Simulation summary

* Tl₃Mo₁₀O₃₀ (C2/m, No. 12): r²SCAN magnetic moment 0.00 μ_B/atom
* MnRuSb6 (C2/m), (010) surface, slab: large: RPBE RPBE adsorption energy of CO -1.29 eV
* CoTaTe₂ (P2₁/c, No. 14): optB88-vdW heat of formation -0.29 eV per atom
* LaCu₄Ag (Cmmm, No. 65): r²SCAN heat of formation -0.13 eV per atom
* BaRu₆O₁₂(100) slab (P4/n, No. 85): RPBE RPBE ΔE_ads(*H) -0.90 eV, RPBE adsorption energy of CH₃ 0.25 eV, ΔE_H* − ΔE_CH₃* from RPBE -1.15 eV
* Sc₃Co₇B₂ (P6₃/mmc, No. 194): r²SCAN magnetic moment 0.00 μ_B/atom
* Mn₂Co₂₁B₆(111) slab (Fm3̄m, No. 225): r²SCAN ΔE_ads of undissociated H₂ at the r²SCAN level -0.07 eV
* Cu₂SiSe₂S (Cmc2₁, No. 36): r²SCAN heat of formation -0.40 eV per atom